Calculated properties

GAM run on FeS₂I (C2/m, No. 12), +4.5% biaxial strain parallel to (001) finished: DOS near E_F (about ±0.4 eV) = 1.012 states/eV per atom, largest single-site spin moment (m_max) = 2.469 μB
revTPSS run on Pd2B (I4/mcm) finished: DOS near E_F (about ±0.4 eV) = 0.387 states/eV per atom
rev-vdW-DF2 run on C₂₀H₁₆Br₄InS₈Se₈ (P-1, No. 2), at 1 gigapascals finished: DOS near E_F (about ±0.4 eV) = 0.065 states/eV per atom
HSE06 run on Au₃Ag₄Cu₂Sb₃ (P3m1, No. 156) (remark: doubtful) finished: DOS near E_F (about ±0.4 eV) = 0.276 states/eV per atom